DFT results

Q: What does r2SCAN+U+rVV10 give for TlCoCl4 (No. 2)?
A: The effective electron mass m*e (∥ [11−1]) is 4.8 m₀.

Task: estimate the r2SCAN+rVV10 result for C9H16B9NO (No. 2).
Answer: number of electrons in occupied 2p states per C atom 2.8, band center ε_2p − E_VBM of occupied C states -4.68 eV, number of electrons in occupied 1s states per H atom 0.8, band center ε_1s − E_VBM of occupied H states -4.58 eV, number of electrons in occupied 2p states per B atom 2.1 and band center ε_2p − E_VBM of occupied B states -3.57 eV

Task: estimate the r2SCAN meta-GGA result for LaAu9Zn3 (C2/m).
Answer: R at λ = 450 nm 55 %, R at λ = 550 nm 67 %, R at λ = 633 nm 71 % and R at λ = 650 nm 72 %

Task: estimate the r2SCAN+U result for TmCuB5O10 (No. 72).
Answer: average Bader volume per Tm atom 11.8 Å^3, average Bader volume per Cu atom 9.3 Å^3, average Bader volume per B atom 1.4 Å^3 and average Bader volume per O atom 13.6 Å^3